{"formula": "monoclinic hafnium(IV) oxide", "case": "Mg-Y pair (Mg_Hf–Y_Hf), charge 0, spin 1/2, about C1 symmetry, nucleus: O with 1 O at 1.32 Å, 1 Hf at 2.26 Å and 1 Y at 2.39 Å, 1.32 Å from the atom with the most spin", "xc": "PBEsol on HSE06 geometries", "remark": "the sign means little, as η is near 1", "electric quadrupole interaction constant eQV_zz/h of O-17 [MHz]": -14.4}
{"formula": "ordered Hf₀.₅Zr₀.₅O₂", "sg": "Pc, monoclinic", "case": "C-Mg pair (C_O–Mg_Hf), polar orthorhombic phase, Hf and Zr in alternate (001) planes, charge +1, spin 1/2, on the O site with 2 Hf and 1 Zr at a mean 2.11 Å, about C1 symmetry, nucleus: O with 1 C at 1.38 Å, 1 Mg at 2.12 Å, 1 Zr at 2.31 Å and 1 Hf at 2.67 Å, 1.38 Å from the atom with the most spin", "xc": "r2SCAN on HSE06 geometries", "remark": "this charge is never the stable one", "electric quadrupole interaction constant eQV_zz/h of O-17 [MHz]": -7.40, "N↑ − N↓ in the atom's Voronoi cell [electrons]": 0.106}
{"formula": "theta-Al2O3", "sg": "C2/m", "case": "F on O's site next to Hf on Al's site, charge -1, spin 1/2, on the O site with 3 Al at a mean 1.83 Å and the Al site with 6 O at a mean 1.93 Å, about C1 symmetry, nucleus: O with 3 Al at 1.76 to 1.81 Å, 3.26 Å from the atom with the most spin", "xc": "r2SCAN on HSE06 geometries", "electric quadrupole interaction constant eQV_zz/h of O-17 [MHz]": 3.37, "N↑ − N↓ in the atom's Voronoi cell [electrons]": 0.049}
{"formula": "monoclinic ZrO2", "sg": "P21/c", "case": "Ga on Zr's site next to Nb on Zr's site, charge +1, spin 1/2, about C1 symmetry, nucleus: O with 3 Zr at 2.04 to 2.20 Å, 2.73 Å from the atom with the most spin", "xc": "PBEsol on HSE06 geometries", "remark": "a lower, rearranged state exists; the sign means little, as η is near 1", "electric quadrupole interaction constant eQV_zz/h of O-17 [MHz]": 1.17}